First-principles data

compound & system & theory & remark & C_Q(¹¹⁵In) [MHz] \\
\hline
amorphous InGaZnO4 & In atom (bonded to 5 O at 2.11 to 2.21 Å), defect-free, quenched sample 2 & HSE06 on r²SCAN geometries & such values missed their lab check, which had only other elements; a learned potential made the glass & 281 \\